Crystal	Space group	Case	Functional	Remark	Energy of formation [eV/atom]
orthorhombic Mo4TaW	#65	SL with (m, n) = (1, 1)	rVV10	doubtful: it includes the strain energy of another functional's geometry	-0.03
monoclinic lithium tellurite	#9	-	DFT-LDA	-	-1.86
tetragonal KLaO6Ti2	#123	-	DFT (PBEsol)	-	-3.19
monoclinic Al3As2Ga3P4	#8	SL with (m, n) = (2, 2)	PBEsol+D3(BJ)	doubtful: it includes the strain energy of another functional's geometry	-0.38